First-principles data

[PBEsol on HSE06 geometries] wurtzite GaN (P6_3mc), Ga monovacancy neighboring a Fe substitutional on Ga, charge -2, spin 3, about C1 symmetry, nucleus: Ga with 4 N at 1.90 to 1.96 Å, 3.17 Å from the atom with the most spin (remark: not a gapped ground state in this method; the isotropic part lacks core polarization): Fermi contact term for ⁶⁹Ga = -2.90 MHz, b(⁶⁹Ga) (axial hf term, A∥ = a + 2b) = 1.16 MHz
[B2GP-PLYP-D3(BJ)//ωB97X-D3(BJ)] gaseous AlMe2Br, name: bromodimethylaluminium (remark: not checked against measurements): EA_ad = 0.39 eV, vertical detachment energy (VDE) of the anion = 1.35 eV
[harmonic transition-state theory on optB88-vdW//rev-vdW-DF2] CH3C(O)2CHC(CH3)O(a) → CH3C(CH)O(a) + CH3C(O)O(a) on the copper (111) surface (remark: the same calculation in rev-vdW-DF2 missed its lab check on barriers): base-10 logarithm of the forward reaction rate constant in s⁻¹ at 200 °C = 8.8, base-10 logarithm of the forward reaction rate constant in s⁻¹ at 300 °C = 9.6, base-10 logarithm of the forward reaction rate constant in s⁻¹ at 400 °C = 10.2, log10 of the site-normalized backward rate constant in s⁻¹ at unit coverages, 300 °C = 0.3
[harmonic transition-state theory on optB88-vdW//rev-vdW-DF2] the reaction Mo(OH)Cl3* → MoOCl3* + H* on Mo(110) (remark: the same calculation in rev-vdW-DF2 missed its lab check on barriers): base-10 logarithm of the forward reaction rate constant in s⁻¹ at 200 °C = 4.6, base-10 logarithm of the forward reaction rate constant in s⁻¹ at 300 °C = 6.1, base-10 logarithm of the forward reaction rate constant in s⁻¹ at 400 °C = 7.1, log10 of the site-normalized backward rate constant in s⁻¹ at unit coverages, 300 °C = -1.5
[r2SCAN meta-GGA] SiC (P63mc), B on C's site at the Si core of the basal 90° Shockley partial, 4H polytype, Burgers vector 1/3⟨1-100⟩, line along ⟨11-20⟩, glide plane (0001), core structure: glide set, with the single-period reconstruction, one defect per 12.3 Å of line: nearest-neighbor distance of B at the dislocation core, charge state -1 = 1.94 Å, net atomic charge of B at the dislocation core from Löwdin population analysis, charge state -1 = -1.08 e, distance from the dislocation core center to the most stable site, q = -1 = 2.4 Å, excess Voronoi volume of its most stable site in the clean dislocation core, for charge state -1 = 12.9 %
[r²SCAN + harmonic transition-state theory] PtAl2 (Fm-3m), O migration by the interstitial mechanism, under 1 bar each of H2O and H2, as if the solution stayed dilute and no compound formed (remark: not checked against measurements; a lower, broken-up form of the interstitial isn't counted): log10 permeability in atoms/(m·s) at 100 °C = 9.3, log10 permeability in atoms/(m·s) at 400 °C = 14.3, log10 permeability in atoms/(m·s) at 800 °C = 16.8
[rev-vdW-DF2] the reaction CH3NC(CH3)O* + O* → CH3C(O)NCH2* + OH* on Ir(111) (remark: this method missed its lab check): activation barrier from reactants adsorbed at infinite separation = 1.52 eV
[DD-RSH-CAM] CuAu-ordered Ga0.5Al0.5As, Zr substitutional on Al, an ordered alloy (remark: this method missed its lab check): highest thermodynamically stable charge state = 1 e
[DFT (PBEsol)] monoclinic P21/c ZrO2 with 3.12% cation-site Zn doping and 1.56% of O sites vacant for charge compensation, clamped to the polar phase's (001) plane at 0% biaxial strain, in its own lowest orientation, one quasi-random Zr31ZnO63 cell (remark: not checked against measurements): average low-frequency dielectric constant at constant strain = 20.5, static relative permittivity perpendicular to the film plane, strain held fixed, long axis along the normal and twofold axis lying in the plane = 17.2, one third of the trace of the optical dielectric tensor = 5.28, smallest eigenvalue of the static ε_r tensor at zero strain change = 16.9, intermediate principal component of the static permittivity tensor (clamped) = 22.0, largest principal static ε_r at constant strain = 22.6
[r2SCAN meta-GGA] Al substituting for Cu at the coincidence interface of Al-terminated θ-CuAl2(001) with Ti(0001), one antisite atom per 1.08 nm², matched at 3:15 surface cells, rotated by 15°, Ti strained by 0.1% and -3.6% (remark: this method missed its lab check; an idealized interface, with no sites tried inside the Ti; the partner has distorted; the host has moments that may be an artifact; the interface was relaxed in a higher electronic state; the conductor would break within itself first): Rice–Wang work-of-separation change per antisite atom with the antisite on the Ti fracture surface, negative if embrittling = 0.32 eV, change in the work of separation per area (antisite atom on the Ti fracture surface) = 0.05 J/m²
[rev-vdW-DF2] the reaction SiHCl* → SiH* + Cl* on Si-terminated PtSi(011) (axes b < a < c) (remark: not checked against measurements): reaction energy E_rxn, non-interacting separate adsorbates = -0.40 eV
[ωB97M-V//r²SCAN+rVV10] OH-terminated amorphous SiO2 (4.1 OH nm⁻²), reaction OH* + toluidine → C7H8N* + H2O (toluidine = p-toluidine), 1.45 nm² cell (remark: r2SCAN+rVV10 missed its lab check on barriers; one patch of a glass that a learned potential made; the slab has a lower form): E_TS − E_IS, with the adsorbed state as initial state (IS) = 1.82 eV, E_TS relative to the separated reactants = 0.64 eV
[r²SCAN+rVV10//rev-vdW-DF2] Ti(NH2)Cl2* → Ti(NH)Cl2* + H* on N/Ti-terminated TiN(100) (remark: the same calculation in rev-vdW-DF2 missed its lab check): intrinsic activation energy of the surface step, from the adsorbed reactant = 0.97 eV
[r2SCAN meta-GGA] beta-Si3N4 (P6_3/m), Ge substitutional on Si, net spin 0 μB at charge 0 and 1 μB at charge -1 (remark: one charge is never the lowest (negative U); from an extrapolated curve; such values missed their lab check): Franck–Condon relaxation energy in charge state -1 after a vertical transition from charge state 0 = 1.18 eV, S_HR in charge state -1, from the geometry of charge state 0 = 26
[rev-vdW-DF2] atomic hydrogen adsorbed on ruthenium (0001) with iodine preadsorbed at 5.9 atoms/nm², 1.02 nm² cell: shortest interfacial H–Ru bond, adsorbate H to surface Ru = 1.83 Å
[transition-state theory on optB88-vdW//r²SCAN+rVV10] bare W(110), reaction HfCpCl3 → Hf(C5H5)Cl2* + Cl* (HfCpCl3 = trichloro(cyclopentadienyl)hafnium) at a full inhibitor layer of aniline (bound by aniline → C6H6N* + ½ H2; 2.0 per nm²), less one molecule per cell,, 1.48 nm² cell, gas at 10 Pa (remark: not checked against measurements; an upper limit; with estimated vibrations): log10 of net reaction events per site per second at 150 °C, disregarding competing reactions = 4.1, log10 of net reaction events per site per second at 250 °C, disregarding competing reactions = 4.1, log10 of net reaction events per site per second at 350 °C, disregarding competing reactions = 4.0
[r2SCAN meta-GGA] a Ge vacancy near the interface of pseudomorphic Si0.75Ge0.25 on Si(001), 0.7 Å into the Si0.75Ge0.25 from interface 1, at a site bonded to 4 Si (remark: one site in one model; a nearby site is lower; a lower state of another sort isn't counted; the same calculation in HSE06 missed its lab check): disproportionation energy U_eff for 2 D^q → D^(q+1) + D^(q−1), q = +1 = 0.04 eV
[ωB97M-V//r²SCAN+rVV10] C2H6 on the 2×1 reconstructed Ge(100) surface terminated by one H per dimer atom, coverage 0.78 per nm², intact (remark: not checked against measurements): adsorption energy, defined as E(adsorbate/surface) − E(surface) − E(free adsorbate) = -0.25 eV
[r2SCAN meta-GGA] H interstitial (H_i) near the interface, m-HfO2(001) on a-SiO2, 1.5 Å into the amorphous SiO2 from interface 1, bonded to 1 O at charge +1, bonded to 1 Hf + 1 Si at charge -1 (remark: one site in one model; a metastable level in HSE06; the H stays a proton, with its electrons on the stack's own atoms; the same calculation in HSE06 missed its lab check): thermodynamic transition level ε(+1/0) referenced to the valence band maximum of monoclinic HfO2 = 4.40 eV, thermodynamic transition level ε(0/-1) referenced to the valence band maximum of monoclinic HfO2 = 1.99 eV
[ωB97M-V//ωB97X-D3(BJ)] gas-phase dissociative ionization e⁻ + NiCl2(NHMe2) → NiCl(NHMe2)⁺ + Cl + 2 e⁻ (remark: not checked against measurements): thermochemical reaction threshold ΔE(0 K) = 10.97 eV
[rev-vdW-DF2 with HSE06 band edges] β-Ga2O3, Se substitutional on O, on the 4i site with 3 Ga neighbours at a mean 1.91 Å, with the pure elements as reservoirs (remark: not checked against measurements): defect formation energy at mid-gap = 4.50 eV, energetically most favorable charge state, Fermi level halfway between VBM and CBM = 0.00 e
[PBE0-D3(BJ)] gas-phase reaction SiI3OC(CH3)(CHC(CH3)(O)) → SiI2OC(CH3)(CHC(CH3)(O)) + I: heat of reaction, ΔH, at 298 K = 137.2 kJ/mol, molar reaction entropy at 298 K, 1 bar = 129 J/(mol K)
[r²SCAN with HSE06 band edges] MgO (Fm-3m), As on Mg's site (remark: an unsure finite-size correction; such peaks were too low in GaN): emission maximum assuming radiative electron capture by a center of charge +3 = 1.70 eV
[r²SCAN+rVV10//rev-vdW-DF2] surface reaction Ni(cyclo[CCHCHCHCH])(CH2CHCH2)_ads → Ni(CH2CHCH2)_ads + cyclo[CCHCHCHCH]_ads on Ni(111) (remark: the same calculation in rev-vdW-DF2 missed its lab check; no saddle, and the path may rise further; the top lies below the separated reactants or products): forward barrier on the proposed reaction coordinate, measured from the adsorbed reactant = 0.92 eV
[DFT-LDA] wurtzite AlN containing 25 at.% lanthanum relative to total cations, stress-free, one quasi-random Al36La12N48 cell (remark: the same calculation in HSE06 missed its lab check): calculated E_g (counting any defect levels) = 1.91 eV
[r2SCAN meta-GGA] amorphous InGaZnO4 of low density (4.75 g/cm³), O atom (bonded to 1 In, 1 Ga and 1 Zn; 3.86 Å from the defect) at an O vacancy (charge +2; the missing O was bonded to 1 In, 1 Ga and 1 Zn; nearest metals Zn at 2.3 Å, In at 3.3 Å, Ga at 3.3 Å and In at 3.6 Å) (remark: not checked against measurements; a learned potential made the glass; without the cell's charged background, about 0.2 eV higher per unit of positive charge; with the core hole its sign may differ): initial-state O 1s core-level shift (CLS) from the mean O binding energy in the defect-free film = -0.37 eV, initial-state O 1s core-level binding energy shift relative to the same atom in the defect-free structure = 0.16 eV
[DFT-LDA] Gd-substituted polar orthorhombic Hf0.5Zr0.5O2 with Gd on 6.25% of cation sites and 1.56% of the O sites vacant to compensate it, (111) film at 0% biaxial strain, one quasi-random Hf15Zr15Gd2O63 cell, lowest unconstrained path found for polarization reversal in 32 formula units (remark: not checked against measurements): switching barrier E_b = 34.4 meV per formula unit
[DD-r²SCAN] ordered Hf0.5Zr0.5O2 (Pc), Ag substitutional on Hf, an ordered alloy, in its lowest form at each charge (remark: not checked against measurements): (-1/-2) defect level above the top of the valence band = 2.09 eV, pressure coefficient of the (-1/-2) transition level relative to the valence band maximum = 32 meV/GPa, pressure derivative of the (-1/-2) level depth below the conduction-band minimum = -18 meV/GPa
[PBE0-D3(BJ)] gas-phase reaction Ru(PhEt)(tBu-dad) → Ru(PhEt) + tBu-dad, PhEt: ethylbenzene, tBu-dad: 1,4-di-tert-butyl-1,4-diazabutadiene (remark: not checked against measurements; the functionals disagree widely): bond dissociation enthalpy (BDE) at 298 K = 333.3 kJ/mol, ΔS of reaction at T = 298 K and p = 1 bar = 243 J/(mol K)
[transition-state theory on r²SCAN+rVV10] hydroxylated m-ZrO2(-111), bridging OH coverage 4.5 nm⁻², HfCl4 adsorbed on a full inhibitor layer of (dimethylamino)trimethylsilane (bound by SiMe3(NMe2) + H* → SiC3H9* + C2H7N; 3.0 per nm²), less one molecule per cell,, 1.33 nm² cell (remark: not checked against measurements; with estimated vibrations): molecular desorption activation energy from the local Arrhenius slope at 250 °C = 2.15 eV, log10 of the pre-exponential for desorption of the adsorbed molecule without reaction, in s⁻¹, at 250 °C = 17.3, log10[k_des,mol (s⁻¹)] at 150 °C = -8.4, log10[k_des,mol (s⁻¹)] at 250 °C = -3.5, log10[k_des,mol (s⁻¹)] at 350 °C = -0.2
[PBEsol + defect scattering theory] CoSi (P213), Ti on Co's site (remark: not checked against measurements; only the initial slope, as a whole at.% may add far less; may not be converged with the cell's size; it's magnetic in only some functionals): dilute-limit defect resistivity per at.% = 3150 μΩ cm per at.%
[HSE06 hybrid DFT] an O vacancy in a stack of amorphous Al2O3 between Mo(110) electrodes, 5.4 Å from the electrode's outer plane at interface 1, in the amorphous Al2O3, at a site bonded to 2 Al, 8.9×10¹³ per cm² (remark: one site in one model): ΔN_Bader of the electrode due to the defect (positive for electrons gained) = 0.51, closest Al-Al approach across the vacancy = 5.71 Å